Formula  System  Functional  Remark  Segregation energy from its most stable site in bulk Cu (negative if bound) (most stable site) [eV]
N at the Σ9 (111)/(-1-15)[1-10] asymmetric tilt grain boundary in fcc Cu  1.0 solute atoms/nm²  GGA-PBEsol  the same calculation in r2SCAN missed its lab check; a lower structure may exist  -0.50